Relaxed structures from a DFT study of these cases:
- C on O's site with added H near the interface of amorphous Al2O3 on bixbyite In2O3(001)
- C on O's site near the interface of amorphous Al2O3 on bixbyite In2O3(001)

They can include metastable forms and reference structures, such as a clean host or a free molecule. Learned potentials proposed many of the starting structures, and made any amorphous part.

A periodic cell (Al44CHIn48O137, charge +5), relaxed in r2SCAN:
231
Lattice="10.1571 0 0 0 10.1571 0 0 0 26.5713" pbc="T T T"
O 1.617 1.079 0.008
O 6.608 4.038 0.098
O 2.011 4.503 0.279
O 3.907 9.444 0.308
In 0.084 5.056 0.782
In 2.708 7.753 0.823
In 7.563 7.743 1.04
In 0.231 9.777 0.99
In 7.938 2.701 1.051
In 5.29 5.39 1.095
In 5.317 0.57 1.167
In 2.752 2.76 1.194
O 9.366 1.215 2.047
O 1.167 6.355 2.092
O 6.309 9.101 2.08
O 4.252 4.029 2.25
O 3.991 6.793 2.264
O 8.897 4.155 2.401
O 6.76 6.319 2.434
O 9.058 8.625 2.413
O 1.729 9.104 2.381
O 3.733 1.291 2.542
O 6.564 1.753 2.571
O 1.678 3.413 2.963
In 7.828 0.102 3.185
In 2.674 5.262 3.174
In 10.017 2.663 3.532
In 0.47 7.708 3.53
In 5.494 7.774 3.528
In 5.011 2.667 3.678
In 2.681 0.096 3.894
In 7.869 5.258 3.873
O 8.712 1.288 4.742
O 6.531 3.747 4.745
O 1.758 6.288 4.845
O 9.109 6.808 4.77
O 4.022 8.72 4.765
O 6.802 9.247 4.805
O 1.288 1.546 4.924
O 3.786 4.231 4.964
O 6.329 6.543 5.124
O 9.308 4.019 5.21
O 1.223 9.027 5.16
O 4.108 1.41 5.262
In 2.565 2.848 5.812
In 10.103 0.321 5.974
In 7.871 2.728 6.074
In 5.348 5.042 6.07
In 0.149 5.609 6.146
In 2.666 7.719 6.12
In 7.718 7.798 6.116
In 5.245 10.012 6.102
O 6.518 1.394 7.087
O 1.409 4.036 7.212
O 9.103 9.094 7.162
O 4.071 6.258 7.284
O 9.334 1.672 7.547
O 6.786 4.233 7.462
O 8.685 6.364 7.519
O 3.491 9.165 7.531
O 1.263 6.854 7.606
O 6.31 8.795 7.57
O 2.888 1.886 7.887
In 7.735 0.143 8.38
In 2.503 5.425 8.535
In 5.919 2.777 8.649
C 3.797 2.284 8.674
In 4.818 7.824 8.724
In 9.839 7.767 8.742
In 0.4 2.84 8.761
In 7.713 5.348 9.096
In 2.481 10.073 9.122
O 9.005 3.71 9.843
O 6.358 6.894 9.837
O 6.704 1.286 9.926
O 3.782 1.79 9.871
O 1.206 8.649 9.932
O 8.65 9.222 9.92
O 1.639 4.142 10.019
O 3.562 6.485 10.002
O 1.158 1.323 10.157
O 6.312 4.112 10.302
O 9.12 6.468 10.344
O 4.019 9.236 10.325
In 7.749 2.742 11.335
In 5.209 5.746 11.302
In 7.666 7.825 11.337
In 0.006 10.011 11.315
In 5.167 0.491 11.414
H 4.879 3.424 11.403
In 0.03 4.96 11.372
In 2.623 7.857 11.417
In 2.4 2.615 11.482
O 4.197 3.884 11.925
O 6.22 9.121 12.283
O 9.132 1.418 12.359
O 1.129 6.505 12.411
O 6.311 1.864 12.603
O 6.745 6.378 12.631
O 9.006 8.82 12.65
O 1.629 9.302 12.597
O 8.688 4.149 12.662
O 3.953 6.805 12.727
O 3.552 1.336 12.758
O 1.276 3.746 12.785
In 7.591 0.146 13.515
In 2.541 5.383 13.544
In 0.286 7.846 13.862
In 4.868 2.666 14.016
In 9.912 2.755 14.002
In 5.45 7.701 14.049
In 7.817 5.32 14.222
In 2.476 0.118 14.321
O 3.727 4.217 14.714
O 8.88 6.984 14.904
O 6.949 8.911 14.908
O 4.111 9.088 14.941
O 5.855 1.163 15.141
O 1.051 1.546 15.104
O 6.676 3.547 15.103
O 8.661 1.151 15.181
O 6.027 6.073 15.29
O 0.974 9.117 15.309
O 9.304 4.193 15.376
O 2.247 6.357 15.364
Al 7.243 2.002 15.821
Al 8.002 8.091 16
Al 4.761 0.136 16.074
Al 10.102 0.236 16.125
O 3.367 1.253 16.169
Al 3.124 4.882 16.332
O 1.602 3.921 16.415
Al 6.085 4.704 16.361
Al 1.911 2.145 16.763
Al 0.017 4.729 16.814
Al 1.758 7.112 16.904
O 9.122 9.091 16.945
O 4.63 4.022 17.098
O 0.137 6.457 17.257
O 7.532 4.825 17.426
O 7.067 7.556 17.361
O 5.612 9.906 17.524
O 0.638 1.105 17.55
O 7.29 2.067 17.55
O 2.99 6.055 17.725
O 1.469 8.508 17.962
O 9.802 3.908 18.412
Al 7.553 6.273 18.442
Al 9.847 8.162 18.376
O 2.436 2.828 18.493
Al 8.043 3.386 18.523
Al 5.888 8.337 18.529
Al 4.166 3.207 18.619
Al 6.496 0.824 18.709
O 4.177 8.112 18.925
Al 0.756 0.732 19.309
O 4.988 1.781 19.348
O 6.054 6.515 19.301
Al 2.602 8.748 19.303
Al 3.719 6.349 19.398
Al 1.134 3.588 19.51
O 8.847 6.971 19.457
O 6.843 9.412 19.565
O 9.764 9.537 19.622
O 2.455 0.277 19.746
O 6.906 3.922 19.723
O 4.254 4.559 19.718
O 7.718 1.484 19.963
O 2.165 7.268 20.142
O 0.318 2.183 20.25
O 1.867 4.735 20.644
Al 5.937 5.282 20.624
Al 8.237 9.875 20.652
Al 3.957 1.002 20.769
Al 6.541 2.567 20.933
O 4.368 6.317 21.211
Al 8.53 6.825 21.269
O 3.125 2.429 21.53
Al 3.675 4.215 21.533
Al 1.556 6.31 21.479
O 5.588 1.201 21.709
Al 9.383 2.294 21.701
O 7.286 5.712 21.721
O 5.48 3.92 21.802
O 7.877 8.413 21.783
O 3.745 9.472 21.751
O 9.164 0.55 22.03
O 10.019 6.154 21.996
O 7.839 2.987 22.082
Al 4.008 7.719 22.211
O 0.278 3.389 22.646
O 2.379 7.279 22.773
O 1.497 0.933 22.943
Al 1.965 2.792 22.954
Al 6.939 4.23 23.068
O 2.868 4.451 23.122
Al 2.942 10.127 23.177
Al 6.932 8.319 23.321
Al 0.02 0.032 23.378
Al 9.968 4.967 23.401
Al 5.729 1.179 23.46
O 5.216 7.758 23.512
O 0.133 8.518 23.907
O 6.895 10.025 23.975
O 4.104 0.909 24.102
O 6.192 2.715 24.148
O 8.428 4.684 24.139
O 6.088 5.368 24.152
O 7.942 7.375 24.388
Al 1.761 7.631 24.475
O 0.901 5.796 24.569
O 2.516 9.287 24.62
O 1.796 2.974 24.743
O 9.526 0.998 24.781
Al 4.868 6.416 24.867
Al 2.466 4.747 25.056
Al 7.481 5.792 25.206
Al 7.936 0.347 25.34
Al 9.439 7.777 25.331
O 3.163 6.789 25.374
Al 0.51 2.155 25.587
Al 5.368 3.25 25.594
O 4.244 4.626 25.636
Al 3.241 0.433 25.709
O 6.061 6.783 26.253
O 0.873 8.02 26.299
O 8.615 9.134 26.275
O 4.271 1.981 26.424
O 6.984 1.178 26.502
O 9.652 3.196 26.519
O 8.79 6.347 26.469

A periodic cell (Al44CHIn48O137, charge +5), relaxed in r2SCAN:
231
Lattice="10.1571 0 0 0 10.1571 0 0 0 26.5713" pbc="T T T"
O 1.613 1.068 0.005
O 6.608 4.023 0.099
O 2.006 4.492 0.284
O 3.905 9.43 0.302
In 0.076 5.045 0.783
In 2.705 7.744 0.822
In 7.561 7.731 1.042
In 0.227 9.768 0.995
In 7.934 2.688 1.058
In 5.286 5.376 1.086
In 5.314 0.554 1.165
In 2.743 2.741 1.192
O 9.362 1.202 2.063
O 1.158 6.341 2.091
O 6.305 9.085 2.082
O 4.248 4.006 2.227
O 3.986 6.774 2.25
O 8.891 4.14 2.412
O 6.757 6.299 2.435
O 9.052 8.612 2.416
O 1.722 9.089 2.382
O 3.724 1.273 2.528
O 6.559 1.736 2.573
O 1.677 3.386 2.984
In 7.821 0.087 3.193
In 2.672 5.244 3.158
In 0.46 7.689 3.533
In 5.492 7.747 3.524
In 10.005 2.65 3.551
In 5 2.651 3.666
In 2.679 0.078 3.894
In 7.852 5.234 3.885
O 4.016 8.686 4.738
O 8.695 1.27 4.764
O 6.519 3.711 4.763
O 1.739 6.25 4.843
O 9.101 6.784 4.772
O 6.794 9.229 4.809
O 3.792 4.24 4.915
O 1.28 1.534 4.954
O 6.324 6.511 5.13
O 4.075 1.365 5.232
O 9.28 3.995 5.23
O 1.217 9.007 5.158
In 2.572 2.868 5.773
In 10.097 0.303 5.983
In 7.844 2.701 6.105
In 5.337 5.004 6.081
In 2.666 7.678 6.094
In 7.712 7.776 6.115
In 5.23 9.989 6.097
In 0.135 5.58 6.153
O 6.471 1.387 7.143
O 1.389 3.97 7.224
O 9.099 9.073 7.16
O 4.068 6.232 7.279
O 6.749 4.205 7.504
O 8.681 6.349 7.522
O 3.515 9.122 7.467
O 9.316 1.646 7.578
O 1.263 6.816 7.601
O 6.319 8.779 7.566
O 3.82 2.773 7.715
In 7.73 0.122 8.386
In 2.518 5.394 8.524
C 3.41 1.985 8.616
In 5.943 2.753 8.742
In 4.815 7.823 8.707
In 9.857 7.763 8.736
In 0.382 2.833 8.791
In 2.486 10.121 9.009
In 7.708 5.356 9.104
O 4.005 2.127 9.768
O 6.361 6.916 9.838
O 9 3.72 9.857
O 1.232 8.713 9.87
O 8.677 9.226 9.921
O 6.739 1.261 9.972
O 1.639 4.17 10.023
O 3.564 6.513 9.99
O 1.201 1.376 10.214
O 6.324 4.135 10.337
O 9.128 6.48 10.341
O 4.006 9.322 10.27
In 5.215 5.788 11.309
In 7.682 7.846 11.336
In 0.029 10.044 11.307
In 5.166 0.504 11.422
In 7.767 2.761 11.37
H 4.908 3.484 11.428
In 0.046 4.984 11.376
In 2.632 7.908 11.377
In 2.444 2.663 11.477
O 4.224 3.927 11.962
O 6.223 9.135 12.282
O 9.147 1.438 12.373
O 1.147 6.542 12.391
O 6.316 1.88 12.612
O 6.76 6.403 12.635
O 9.022 8.847 12.643
O 1.642 9.324 12.584
O 3.568 1.363 12.749
O 8.711 4.177 12.673
O 3.959 6.859 12.713
O 1.301 3.78 12.788
In 7.605 0.164 13.514
In 2.562 5.425 13.534
In 0.299 7.866 13.853
In 4.878 2.692 14.026
In 9.938 2.783 14.005
In 5.461 7.728 14.047
In 7.828 5.342 14.228
In 2.484 0.139 14.314
O 3.735 4.248 14.713
O 8.893 7.005 14.902
O 6.961 8.931 14.907
O 4.119 9.114 14.936
O 5.866 1.186 15.145
O 1.065 1.566 15.103
O 6.686 3.568 15.104
O 8.673 1.169 15.184
O 6.033 6.094 15.289
O 0.98 9.14 15.299
O 9.31 4.209 15.384
O 2.246 6.378 15.36
Al 7.257 2.023 15.821
Al 8.012 8.109 15.999
Al 4.769 0.158 16.073
Al 10.108 0.252 16.122
O 3.378 1.277 16.167
Al 3.13 4.898 16.329
O 1.61 3.937 16.418
Al 6.088 4.723 16.361
Al 1.919 2.16 16.764
Al 0.026 4.745 16.819
Al 1.767 7.127 16.904
O 9.133 9.105 16.945
O 4.637 4.035 17.096
O 0.146 6.473 17.262
O 7.536 4.841 17.426
O 7.073 7.571 17.359
O 0.645 1.119 17.548
O 5.617 9.921 17.522
O 7.301 2.079 17.552
O 3.003 6.072 17.719
O 1.476 8.523 17.959
O 9.809 3.922 18.415
Al 7.553 6.288 18.441
Al 9.854 8.17 18.374
O 2.442 2.837 18.494
Al 8.049 3.403 18.52
Al 5.891 8.351 18.523
Al 4.172 3.216 18.617
Al 6.505 0.834 18.708
O 4.183 8.128 18.925
Al 0.76 0.739 19.306
O 4.995 1.79 19.348
O 6.048 6.519 19.292
Al 2.606 8.756 19.305
Al 3.736 6.361 19.394
Al 1.139 3.592 19.512
O 8.848 6.98 19.456
O 6.849 9.418 19.561
O 9.769 9.543 19.621
O 2.459 0.286 19.745
O 6.909 3.926 19.721
O 4.256 4.566 19.717
O 7.722 1.485 19.967
O 2.171 7.271 20.136
O 0.319 2.188 20.247
O 1.871 4.737 20.648
Al 5.938 5.285 20.622
Al 8.24 9.878 20.651
Al 3.96 1.007 20.767
Al 6.541 2.569 20.93
O 4.374 6.324 21.209
Al 8.532 6.829 21.268
O 3.125 2.431 21.529
Al 3.674 4.217 21.533
Al 1.556 6.315 21.471
O 5.589 1.202 21.707
Al 9.383 2.295 21.698
O 7.287 5.717 21.717
O 3.745 9.471 21.747
O 5.481 3.922 21.799
O 7.877 8.416 21.782
O 9.166 0.551 22.029
O 10.02 6.156 21.992
O 7.839 2.989 22.081
Al 4.01 7.72 22.211
O 0.279 3.389 22.643
O 2.38 7.278 22.769
O 1.497 0.932 22.943
Al 1.966 2.791 22.955
Al 6.937 4.227 23.068
O 2.873 4.446 23.127
Al 2.94 10.125 23.173
Al 6.932 8.318 23.32
Al 0.019 0.03 23.377
Al 9.968 4.967 23.397
Al 5.729 1.176 23.457
O 5.216 7.757 23.514
O 0.133 8.516 23.906
O 6.895 10.022 23.974
O 4.104 0.904 24.097
O 6.191 2.711 24.147
O 8.429 4.683 24.136
O 6.087 5.366 24.149
O 7.943 7.374 24.386
Al 1.761 7.625 24.471
O 0.9 5.793 24.567
O 2.517 9.28 24.614
O 1.79 2.971 24.744
O 9.523 0.994 24.78
Al 4.868 6.412 24.865
Al 2.467 4.744 25.059
Al 7.481 5.791 25.202
Al 7.935 0.34 25.341
Al 9.441 7.774 25.331
O 3.161 6.778 25.37
Al 0.507 2.148 25.587
Al 5.366 3.237 25.596
O 4.245 4.617 25.637
Al 3.242 0.424 25.705
O 6.063 6.774 26.251
O 0.874 8.014 26.298
O 8.615 9.128 26.278
O 4.267 1.966 26.419
O 6.982 1.167 26.504
O 9.648 3.182 26.526
O 8.79 6.341 26.467

A periodic cell (Al44CHIn48O137, charge +4, net moment 1 μB), relaxed in r2SCAN:
231
Lattice="10.1571 0 0 0 10.1571 0 0 0 26.5713" pbc="T T T"
O 6.612 4.038 0.086
O 2.005 4.507 0.253
O 3.906 9.435 0.301
In 0.087 5.037 0.816
In 2.701 7.742 0.831
In 7.573 7.736 1.044
In 0.233 9.775 0.992
In 7.935 2.694 1.054
In 5.299 5.389 1.102
In 5.313 0.563 1.172
In 2.753 2.767 1.18
O 9.361 1.211 2.038
O 1.179 6.364 2.084
O 6.316 9.095 2.071
O 4.253 4.021 2.237
O 3.997 6.785 2.257
O 8.883 4.149 2.397
O 6.767 6.314 2.43
O 9.065 8.62 2.405
O 1.733 9.105 2.37
O 3.728 1.294 2.532
O 6.561 1.745 2.567
O 1.633 3.443 2.881
In 7.832 0.096 3.195
In 2.678 5.254 3.185
In 10.019 2.657 3.538
In 0.476 7.708 3.537
In 5.5 7.772 3.531
In 5.008 2.663 3.681
In 2.683 0.098 3.895
In 7.868 5.253 3.884
O 8.729 1.276 4.744
O 6.529 3.738 4.743
O 4.023 8.718 4.747
O 1.756 6.288 4.838
O 9.114 6.805 4.765
O 6.8 9.237 4.796
O 1.303 1.569 4.905
O 3.779 4.221 4.945
O 6.334 6.532 5.117
O 1.233 9.035 5.147
O 9.308 4.018 5.196
O 4.111 1.403 5.259
In 2.586 2.835 5.859
In 10.134 0.335 5.998
In 7.877 2.723 6.076
In 5.341 5.036 6.072
In 2.671 7.718 6.117
In 7.723 7.794 6.117
In 5.244 10.003 6.108
In 0.151 5.601 6.152
O 6.518 1.385 7.077
O 1.403 4.032 7.219
O 9.108 9.093 7.157
O 4.07 6.261 7.278
O 9.319 1.682 7.547
O 6.795 4.233 7.457
O 8.691 6.359 7.516
O 3.51 9.169 7.512
O 1.269 6.858 7.603
O 6.322 8.785 7.568
O 2.919 1.917 7.928
In 7.741 0.142 8.374
In 2.503 5.425 8.542
In 5.938 2.773 8.644
C 3.837 2.278 8.724
In 4.82 7.825 8.722
In 9.843 7.768 8.741
In 0.398 2.836 8.771
In 7.715 5.348 9.095
In 2.449 10.062 9.085
O 6.359 6.896 9.84
O 6.712 1.283 9.93
O 3.785 1.8 9.923
O 9.005 3.713 9.856
O 8.649 9.224 9.925
O 1.641 4.142 10.038
O 3.57 6.484 10.01
O 1.2 8.636 9.953
O 1.153 1.321 10.171
O 6.31 4.112 10.311
O 9.116 6.47 10.348
O 4.001 9.247 10.311
In 7.75 2.742 11.336
In 5.211 5.748 11.302
In 7.665 7.829 11.331
In 0.005 10.01 11.315
In 5.163 0.492 11.396
H 4.865 3.436 11.387
In 0.032 4.963 11.371
In 2.624 7.863 11.414
In 2.385 2.606 11.495
O 4.208 3.878 11.956
O 6.208 9.12 12.284
O 9.133 1.42 12.373
O 1.126 6.507 12.421
O 6.319 1.851 12.607
O 6.745 6.386 12.639
O 1.623 9.298 12.616
O 8.69 4.151 12.673
O 3.954 6.811 12.733
O 8.999 8.823 12.658
O 3.549 1.334 12.78
O 1.279 3.75 12.809
In 7.59 0.151 13.503
In 2.545 5.386 13.538
In 0.286 7.853 13.861
In 4.871 2.68 13.989
In 9.907 2.761 14.005
In 5.449 7.714 14.039
In 7.821 5.332 14.22
In 2.473 0.12 14.326
O 3.735 4.229 14.722
O 8.88 6.993 14.919
O 6.941 8.929 14.912
O 4.104 9.086 14.961
O 1.042 1.547 15.117
O 6.68 3.556 15.101
O 5.834 1.185 15.153
O 8.653 1.152 15.192
O 6.027 6.088 15.295
O 0.975 9.11 15.33
O 9.307 4.202 15.388
O 2.236 6.356 15.364
Al 7.234 2.006 15.82
Al 7.993 8.104 15.997
Al 4.751 0.147 16.078
Al 10.096 0.239 16.127
O 3.351 1.245 16.2
Al 6.074 4.709 16.349
Al 3.125 4.894 16.329
O 1.608 3.927 16.431
Al 1.901 2.145 16.768
Al 0.028 4.744 16.814
Al 1.766 7.137 16.892
O 9.115 9.094 16.952
O 4.629 4.026 17.103
O 0.15 6.47 17.271
O 7.518 4.838 17.423
O 7.053 7.571 17.361
O 5.616 9.924 17.524
O 0.623 1.11 17.559
O 7.294 2.075 17.554
O 3.013 6.083 17.713
O 1.467 8.52 17.97
O 9.798 3.921 18.412
Al 7.526 6.284 18.435
Al 9.845 8.155 18.37
O 2.43 2.824 18.503
Al 8.038 3.41 18.506
Al 5.879 8.359 18.516
Al 4.159 3.206 18.617
Al 6.501 0.831 18.711
O 4.177 8.141 18.931
Al 0.747 0.728 19.311
O 6.014 6.503 19.28
Al 2.595 8.75 19.312
O 4.988 1.785 19.353
Al 3.755 6.364 19.385
Al 1.125 3.586 19.51
O 8.825 6.971 19.45
O 6.839 9.41 19.565
O 9.759 9.528 19.627
O 6.903 3.917 19.72
O 4.246 4.557 19.719
O 2.446 0.279 19.755
O 7.713 1.472 19.975
O 2.175 7.259 20.138
O 0.306 2.181 20.247
O 1.858 4.726 20.647
Al 5.931 5.275 20.621
Al 8.231 9.871 20.654
Al 3.954 1 20.769
Al 6.534 2.562 20.93
O 4.375 6.32 21.21
Al 8.527 6.824 21.264
O 3.121 2.426 21.529
Al 3.666 4.212 21.525
Al 1.559 6.305 21.474
O 5.583 1.198 21.711
Al 9.374 2.29 21.697
O 7.282 5.711 21.707
O 3.743 9.469 21.748
O 5.474 3.916 21.798
O 7.871 8.409 21.783
O 9.161 0.546 22.031
O 10.016 6.153 21.982
O 7.832 2.984 22.079
Al 4.009 7.717 22.212
O 0.27 3.387 22.637
O 2.377 7.281 22.766
O 1.493 0.93 22.936
Al 1.958 2.792 22.948
Al 6.934 4.224 23.069
O 2.861 4.452 23.111
Al 2.938 10.126 23.173
Al 6.932 8.313 23.326
Al 0.018 0.03 23.378
Al 9.964 4.968 23.392
Al 5.727 1.174 23.461
O 5.216 7.756 23.513
O 0.129 8.516 23.9
O 6.896 10.021 23.973
O 4.102 0.904 24.098
O 6.187 2.713 24.143
O 8.426 4.68 24.13
O 6.091 5.37 24.142
O 7.945 7.366 24.385
O 0.899 5.802 24.547
Al 1.759 7.628 24.472
O 2.514 9.284 24.612
O 1.788 2.974 24.73
O 9.523 0.998 24.776
Al 4.868 6.404 24.869
Al 2.463 4.753 25.047
Al 7.481 5.782 25.211
Al 7.936 0.343 25.342
Al 9.442 7.768 25.33
O 3.161 6.782 25.362
Al 0.507 2.155 25.585
Al 5.367 3.244 25.595
O 4.244 4.62 25.62
Al 3.239 0.426 25.708
O 6.064 6.774 26.248
O 0.877 8.017 26.286
O 8.616 9.128 26.269
O 4.27 1.975 26.416
O 6.976 1.178 26.492
O 9.645 3.193 26.512
O 8.798 6.337 26.467
O 1.617 1.075 26.565

A periodic cell (Al44CHIn48O137, charge +7), relaxed in r2SCAN:
231
Lattice="10.1571 0 0 0 10.1571 0 0 0 26.5713" pbc="T T T"
O 1.618 1.12 0.04
O 6.531 4.003 0.164
O 3.92 9.554 0.322
O 2.014 4.598 0.503
In 10.134 5.098 0.633
In 2.756 7.893 0.631
In 0.174 9.768 0.899
In 7.93 2.693 0.97
In 5.224 5.411 1.018
In 7.478 7.771 0.975
In 5.344 0.6 1.188
In 2.727 2.734 1.242
O 9.319 1.177 1.97
O 3.895 6.857 2.107
O 6.25 9.098 2.094
O 0.73 6.326 2.178
O 8.959 8.651 2.348
O 1.673 9.068 2.293
O 4.191 4.124 2.361
O 8.838 4.09 2.372
O 6.714 6.303 2.397
O 6.601 1.75 2.561
In 2.45 5.378 2.723
O 3.815 1.326 2.808
O 1.641 3.42 3.094
In 7.81 0.077 3.19
In 9.873 2.557 3.462
In 5.484 7.701 3.497
In 0.294 7.802 3.488
In 5.163 2.802 3.587
In 7.895 5.252 3.826
In 2.583 10.146 3.828
O 4.04 8.67 4.741
O 8.673 1.222 4.775
O 1.258 1.47 4.768
O 6.609 3.759 4.769
O 9.145 6.738 4.791
O 6.873 9.097 4.758
O 2.022 5.704 4.88
O 6.332 6.471 5.116
O 1.261 8.866 5.111
In 1.919 3.442 5.246
O 9.415 3.908 5.227
O 4.044 3.44 5.524
In 2.702 7.453 5.95
O 3.646 0.942 6.005
H 4.15 2.613 6.035
In 0.021 0.333 6.056
In 5.463 9.834 6.078
In 7.863 2.667 6.192
In 5.449 4.997 6.211
In 7.757 7.7 6.181
In 0.057 5.573 6.265
C 2.995 0.343 6.93
O 6.376 1.317 7.078
O 9.123 9.056 7.136
O 1.391 3.999 7.213
O 4.086 6.294 7.209
O 1.931 0.825 7.446
O 3.468 9.384 7.391
O 8.654 6.279 7.542
O 1.294 6.853 7.495
O 9.269 1.669 7.558
O 6.67 4.024 7.588
O 6.328 8.663 7.597
In 7.797 0.124 8.439
In 2.515 5.435 8.541
In 0.46 2.776 8.802
In 9.94 7.787 8.804
In 5.71 2.602 8.905
In 4.967 7.713 8.899
In 7.765 5.233 9.19
In 2.627 0.148 9.52
O 3.963 1.848 9.763
O 6.842 1.213 9.949
O 9.076 3.663 9.854
O 6.481 6.79 9.917
O 1.366 8.677 9.873
O 8.763 9.195 9.931
O 1.685 4.176 9.952
O 3.655 6.421 9.966
O 1.19 1.436 10.29
O 6.363 4.041 10.33
O 9.231 6.428 10.299
O 4.192 9.168 10.262
In 7.835 2.727 11.377
In 2.702 2.781 11.397
In 0.135 4.942 11.402
In 5.306 5.6 11.433
In 2.694 7.813 11.42
In 7.782 7.787 11.404
In 0.102 10.003 11.407
In 5.226 0.53 11.453
O 4.136 4.084 12.221
O 1.246 6.492 12.348
O 6.327 9.135 12.251
O 9.198 1.396 12.389
O 1.805 9.365 12.511
O 6.426 1.851 12.623
O 1.359 3.72 12.737
O 8.759 4.168 12.665
O 6.847 6.365 12.662
O 4.068 6.884 12.713
O 9.147 8.75 12.691
O 3.648 1.37 12.75
In 7.699 0.151 13.502
In 2.697 5.348 13.512
In 4.944 2.801 13.907
In 9.994 2.807 13.983
In 0.44 7.719 13.967
In 5.487 7.774 14.054
In 2.506 0.196 14.296
In 7.891 5.351 14.253
O 3.832 4.318 14.864
O 6.974 8.993 14.911
O 8.906 7.016 14.955
O 4.13 9.152 14.953
O 5.831 1.288 15.14
O 1.098 1.644 15.128
O 6.736 3.618 15.085
O 1.969 6.578 15.132
O 8.684 1.206 15.187
O 0.938 9.264 15.213
O 6.068 6.149 15.3
O 9.377 4.232 15.389
Al 7.257 2.053 15.805
Al 8.022 8.148 15.986
Al 4.768 0.235 16.053
Al 10.099 0.303 16.107
O 3.362 1.285 16.244
Al 6.097 4.751 16.326
O 1.657 3.987 16.481
Al 3.239 4.774 16.455
Al 1.912 2.17 16.769
Al 0.066 4.793 16.82
Al 1.809 7.166 16.803
O 9.151 9.123 16.945
O 4.735 4.003 17.188
O 0.216 6.505 17.313
O 7.053 7.631 17.346
O 7.547 4.893 17.409
O 5.654 10.019 17.495
O 0.627 1.156 17.561
O 7.348 2.122 17.552
O 3.134 6.168 17.568
O 1.52 8.56 17.883
Al 9.897 8.16 18.323
O 9.829 3.964 18.424
Al 7.503 6.338 18.409
Al 5.902 8.473 18.438
O 2.466 2.848 18.526
Al 8.066 3.486 18.473
Al 6.566 0.882 18.692
Al 4.202 3.189 18.66
O 4.23 8.212 18.912
O 5.961 6.474 19.231
Al 2.623 8.782 19.228
Al 0.773 0.75 19.295
Al 3.905 6.418 19.304
O 5.046 1.805 19.407
O 8.81 6.989 19.433
Al 1.143 3.602 19.508
O 6.879 9.444 19.53
O 9.816 9.523 19.619
O 6.931 3.925 19.726
O 4.234 4.575 19.726
O 2.474 0.293 19.754
O 7.759 1.479 20.009
O 2.238 7.276 20.07
O 0.34 2.197 20.262
Al 5.939 5.266 20.6
Al 8.276 9.884 20.608
O 1.852 4.723 20.699
Al 3.954 1.019 20.771
Al 6.538 2.555 20.912
O 4.399 6.335 21.206
Al 8.52 6.839 21.224
Al 1.543 6.35 21.376
Al 3.656 4.255 21.521
O 3.126 2.442 21.572
O 5.578 1.209 21.729
Al 9.36 2.304 21.663
O 7.268 5.74 21.717
O 7.887 8.437 21.745
O 5.473 3.927 21.8
O 3.737 9.509 21.783
O 9.19 0.558 22.028
O 10.018 6.183 21.974
O 7.824 2.991 22.099
Al 3.985 7.747 22.136
O 0.265 3.372 22.695
O 2.357 7.29 22.72
Al 1.976 2.825 22.975
Al 6.913 4.251 23.029
O 1.518 0.972 23.06
O 2.9 4.466 23.169
Al 6.913 8.375 23.236
Al 2.965 10.155 23.208
Al 0.026 0.058 23.363
Al 9.956 4.981 23.356
Al 5.726 1.22 23.454
O 5.198 7.802 23.466
O 0.145 8.538 23.895
O 6.877 10.051 23.949
O 8.406 4.737 24.109
O 4.109 0.958 24.152
O 6.189 2.735 24.182
O 6.03 5.36 24.16
O 7.91 7.433 24.325
Al 1.74 7.644 24.389
O 0.869 5.792 24.603
O 2.542 9.287 24.66
O 9.527 0.986 24.807
O 1.822 3.041 24.818
Al 4.869 6.519 24.776
Al 2.485 4.796 25.023
Al 7.455 5.868 25.105
Al 7.914 0.351 25.3
O 3.148 6.786 25.303
Al 9.41 7.794 25.274
Al 0.51 2.166 25.546
Al 5.335 3.276 25.593
Al 3.241 0.509 25.703
O 4.191 4.622 25.726
O 6.011 6.84 26.207
O 8.585 9.132 26.237
O 0.844 8.005 26.295
O 8.71 6.388 26.405
O 6.97 1.152 26.493
O 4.251 2.017 26.518
O 9.653 3.209 26.479
